According to DFT-PBEsol, V5Cu in No. 10 (remark: doubtful: it relaxed to a cell whose proportions differ from the given one's by over 8%) has an incompressibility of 193 GPa. At the DFT (r2SCAN) level, Zr8OsRu in No. 2 shows an incompressibility of 114 GPa.